First-principles data

At the r2SCAN+rVV10 level, Cm₂GeCl₂ (#164) shows a conduction-band density-of-states effective mass of 0.68 mₑ, an effective density of states in the conduction band at 300 K of 1.4e+19 cm⁻³, a gap to the next-higher conduction band in the same spin channel of 0.14 eV, a valence-band hole effective mass of 1.3 mₑ, a valence-band density-of-states effective mass of 2.6 mₑ and a N_v at 300 K of 1.1e+20 cm⁻³.
According to r2SCAN, olivine-type GdGeNaO₄ has a conduction-band density-of-states effective mass of 0.48 mₑ, an effective density of states in the conduction band at 300 K of 8.3e+18 cm⁻³, a gap to the next-higher conduction band in the same spin channel of 0.78 eV, a valence-band hole effective mass of 3.8 mₑ, a valence-band density-of-states effective mass of 6.7 mₑ and a N_v at 300 K of 4.4e+20 cm⁻³.
At the r2SCAN+rVV10 level, Ag₂BaSe₄Si (#121) shows a conduction-band density-of-states effective mass of 0.19 mₑ, an effective density of states in the conduction band at 300 K of 2.1e+18 cm⁻³, an energy separation between the two lowest conduction bands of 1.87 eV, a valence-band hole effective mass of 0.44 mₑ, a valence-band density-of-states effective mass of 0.44 mₑ and a N_v at 300 K of 7.3e+18 cm⁻³.
At the r2SCAN+U level, YMnF7 (P21/c) shows a conduction-band density-of-states effective mass of 9.0 mₑ, an effective density of states in the conduction band at 300 K of 6.8e+20 cm⁻³, a gap to the next-higher conduction band in the same spin channel of 0.00 eV, a valence-band hole effective mass of 42 mₑ, a valence-band density-of-states effective mass of 21 mₑ and a N_v at 300 K of 2.4e+21 cm⁻³.
At the r2SCAN level, AgGaP2O7 (P21/c) shows a conduction-band density-of-states effective mass of 0.50 mₑ, an effective density of states in the conduction band at 300 K of 8.9e+18 cm⁻³, an energy separation between the two lowest conduction bands of 1.16 eV, a valence-band hole effective mass of 18 mₑ, a valence-band density-of-states effective mass of 15 mₑ and a N_v at 300 K of 1.4e+21 cm⁻³.
According to r2SCAN, AcK₂O₆Pu (#14) has a conduction-band density-of-states effective mass of 14 mₑ, an effective density of states in the conduction band at 300 K of 1.4e+21 cm⁻³, a gap to the next-higher conduction band in the same spin channel of 0.00 eV, a valence-band hole effective mass of 1.9 mₑ, a valence-band density-of-states effective mass of 2.6 mₑ and a N_v at 300 K of 1.1e+20 cm⁻³.
At the r2SCAN level, F₇ReTl₂ (#15) shows a conduction-band density-of-states effective mass of 7.1 mₑ, an effective density of states in the conduction band at 300 K of 4.8e+20 cm⁻³, a gap to the next-higher conduction band in the same spin channel of 0.00 eV, an energy separation to the opposite-spin conduction band minimum of 0.58 eV, a valence-band hole effective mass of 24 mₑ and a valence-band density-of-states effective mass of 12 mₑ.
According to r2SCAN+U, CrNbO₄ (#60) has a conduction-band density-of-states effective mass of 6.7 mₑ, an effective density of states in the conduction band at 300 K of 4.3e+20 cm⁻³, a gap to the next-higher conduction band in the same spin channel of 0.00 eV, an energy separation to the opposite-spin conduction band minimum of 0.20 eV, a valence-band hole effective mass of 2.6 mₑ and a valence-band density-of-states effective mass of 1.6 mₑ.
According to r2SCAN+U+rVV10, Cl₈Co₂CsSc (#12) has a conduction-band density-of-states effective mass of 12 mₑ, an effective density of states in the conduction band at 300 K of 1e+21 cm⁻³, a gap to the next-higher conduction band in the same spin channel of 0.05 eV, a valence-band hole effective mass of 9.9 mₑ, a valence-band density-of-states effective mass of 12 mₑ and a N_v at 300 K of 1e+21 cm⁻³.
According to r2SCAN, BaCuO₆Se₂ (#14) has a conduction-band density-of-states effective mass of 13 mₑ, an effective density of states in the conduction band at 300 K of 1.1e+21 cm⁻³, a gap to the next-higher conduction band in the same spin channel of 0.00 eV, an energy separation to the opposite-spin conduction band minimum of 2.37 eV, a valence-band hole effective mass of 8.3 mₑ and a valence-band density-of-states effective mass of 6.1 mₑ.
At the r2SCAN level, H₃KNO₃P (#14) shows a conduction-band density-of-states effective mass of 0.56 mₑ, an effective density of states in the conduction band at 300 K of 1.1e+19 cm⁻³, an energy separation between the two lowest conduction bands of 1.08 eV, a valence-band hole effective mass of 47 mₑ, a valence-band density-of-states effective mass of 19 mₑ and a N_v at 300 K of 2.1e+21 cm⁻³.
According to r2SCAN+rVV10, C₁₇H₁₄BrNO₄ (#2) has a conduction-band density-of-states effective mass of 12 mₑ, an effective density of states in the conduction band at 300 K of 1e+21 cm⁻³, an energy separation between the two lowest conduction bands of 0.00 eV, a valence-band hole effective mass of 10 mₑ, a valence-band density-of-states effective mass of 11 mₑ and a N_v at 300 K of 8.8e+20 cm⁻³.